DFT results

triclinic NaLiLu2(NO3)8(110) (space group #1) by r2SCAN meta-GGA => surface energy σ 0.1 J/m^2
tetragonal Sn2GeAs4 (space group #111) by r2SCAN+rVV10 => V/N 26 A^3/atom